r2SCAN+rVV10 run on γ-cesium lead triiodide finished: zz component of the Cs electric-field-gradient tensor in its principal axis system = 1.69 ×10²¹ V/m², EFG asymmetry parameter η at the Cs site = 0.66, Cs NQCC (absolute value) = 0.140 MHz, highest zero-field quadrupole resonance frequency of the Cs nuclei = 0.029 MHz, zz component of the Pb electric-field-gradient tensor in its principal axis system = 2.99 ×10²¹ V/m², EFG asymmetry parameter η at the Pb site = 0.56
r2SCAN meta-GGA run on Ba2CrUS6 (#12) finished: zz component of the Ba electric-field-gradient tensor in its principal axis system = -2.67 ×10²¹ V/m², EFG asymmetry parameter η at the Ba site = 0.71, Ba NQCC (absolute value) = 15.3 MHz, highest zero-field quadrupole resonance frequency of the Ba nuclei = 8.25 MHz, zz component of the Cr electric-field-gradient tensor in its principal axis system = -0.167 ×10²¹ V/m², EFG asymmetry parameter η at the Cr site = 0.21
r2SCAN+rVV10 run on CsKPH (#156) finished: zz component of the Cs electric-field-gradient tensor in its principal axis system = -1.98 ×10²¹ V/m², EFG asymmetry parameter η at the Cs site = 0.00, Cs NQCC (absolute value) = 0.165 MHz, highest zero-field quadrupole resonance frequency of the Cs nuclei = 0.035 MHz, zz component of the K electric-field-gradient tensor in its principal axis system = 4.51 ×10²¹ V/m², EFG asymmetry parameter η at the K site = 0.00
r2SCAN meta-GGA run on Mg3Si6As8 (#212) finished: zz component of the Si electric-field-gradient tensor in its principal axis system = 3.05 ×10²¹ V/m², EFG asymmetry parameter η at the Si site = 0.98
r2SCAN meta-GGA run on HfZr4Rh (#12) finished: zz component of the Hf electric-field-gradient tensor in its principal axis system = -5.01 ×10²¹ V/m², EFG asymmetry parameter η at the Hf site = 0.67, Hf NQCC (absolute value) = 408 MHz, highest zero-field quadrupole resonance frequency of the Hf nuclei = 83.3 MHz, zz component of the Rh electric-field-gradient tensor in its principal axis system = 6.76 ×10²¹ V/m², EFG asymmetry parameter η at the Rh site = 0.06
r2SCAN meta-GGA run on PbCdGeO5 (#15) finished: zz component of the Pb electric-field-gradient tensor in its principal axis system = -22.8 ×10²¹ V/m², EFG asymmetry parameter η at the Pb site = 0.32, zz component of the Cd electric-field-gradient tensor in its principal axis system = 17.5 ×10²¹ V/m², EFG asymmetry parameter η at the Cd site = 0.61, zz component of the Ge electric-field-gradient tensor in its principal axis system = -2.99 ×10²¹ V/m², EFG asymmetry parameter η at the Ge site = 0.91
r2SCAN meta-GGA run on Zn2Ga8Al (#12) finished: zz component of the Zn electric-field-gradient tensor in its principal axis system = -3.73 ×10²¹ V/m², EFG asymmetry parameter η at the Zn site = 0.53, Zn NQCC (absolute value) = 11.0 MHz, highest zero-field quadrupole resonance frequency of the Zn nuclei = 3.14 MHz, zz component of the Al electric-field-gradient tensor in its principal axis system = -0.55 ×10²¹ V/m², EFG asymmetry parameter η at the Al site = 0.59
r2SCAN+rVV10 run on K2NaLiTe2 (#72) finished: zz component of the Te electric-field-gradient tensor in its principal axis system = 3.28 ×10²¹ V/m², EFG asymmetry parameter η at the Te site = 0.24